Calculations on a Ga substitutional on Ge in Pt2GeSi [Pmn21] (site fraction 1/8) with PBEsol yield a near-Fermi-level density of states (DOS, window half-width ≈ 0.4 eV) of 0.249 states/eV per atom.

Calculations on the (100) facet of chromium niobate [I-4m2] (7.7 Å thin film) with r2SCAN yield an electron affinity of 4.33 eV.

With PBEsol, we obtain for a (001)-oriented film of Al3Ru2 (around 14 angstroms thick, outermost aluminum swapped out for cobalt) a magnetic moment per atom of 0.48 μ_B/atom.

With HSE06, we obtain for Ta3NbSe8 [C2/m] a calculated E_gap of 0.00 eV.

With GLLB-SC, we obtain for ZnCaF4 [I41/a] a calculated E_gap of 9.37 eV.

With HSEsol, we obtain for a 2D form of Ti3SSe5 an electron affinity of 5.39 eV.

Calculations on Fe6Mn [C2/m] with MEAM (force field) yield a K0 of 165 GPa.

Calculations on NbCrN [P4/nmm] with RPBE yield a calculated E_gap of 0.00 eV.

With non-SCC DFTB+LJ (tight binding), we obtain for a 2D form of 3R-molybdenum disulphide [R3m] (2L) an effective mass of electrons of 0.57 m0.

With rSCAN, we obtain for the (001) facet of magnesium oxide (10.5 Å thin film) an electron affinity of 1.27 eV. In the lab, MgO (Fm-3m) shows an electron affinity of 1 eV.

With HSE06@PBE, we obtain for a 2D form of NbAlN2Br2 [Pm] (layer number N = 1) a calculated E_gap of 2.42 eV.

With PBEsol, we obtain for a neutral Zn vacancy in ZnSnN2 [R3m] (28-atom cell) (remark: doubtful: the moment doesn't fit the electron count, so bands are partly filled on this k-mesh) a calculated gap between the highest occupied and lowest unoccupied levels of 0.000 eV.